{"compound": "ordered Ge₀.₁₂₅Si₀.₈₇₅", "space_group": "Cm, monoclinic", "system": "at p = 2 GPa", "method": "PET-MAD-S 1.6 (machine-learned potential)", "cell volume per atom [Å^3/atom]": 20}
{"compound": "BaMg14Ga", "space_group": "Amm2", "method": "r2SCAN", "cell volume per atom [Å^3/atom]": 24}